Simulation summary

Compound; Case; Method; Remark; Quadrupole coupling C_Q of ¹¹⁵In [MHz]
amorphous In-Ga-Zn oxide (In:Ga:Zn = 2:1:1); "In atom (bonded to 5 O and 1 H; to 5 O without the defect; 2.08 Å from the defect) at interstitial H (charge -1; as H on metal; nearest metals Ga at 1.8 Å, In at 2.1 Å, Zn at 2.6 Å, Zn at 2.7 Å and In at 3.0 Å)"; HSE06 on r²SCAN geometries; "such values missed their lab check, which had only other elements; a learned potential made the glass; usually not the lowest form at this charge"; -182
amorphous ternary oxide containing indium and zinc in a mole ratio of 5 to 1; "In atom (bonded to 6 O; 3.03 Å from the defect) at interstitial H (charge -1; as H on metal; nearest metals In at 1.9 Å, In at 1.9 Å, In at 2.1 Å, In at 3.0 Å and In at 3.2 Å)"; HSE06 on r²SCAN geometries; "such values missed their lab check, which had only other elements; a learned potential made the glass; usually not the lowest form at this charge; the sign means little, as η is near 1"; -195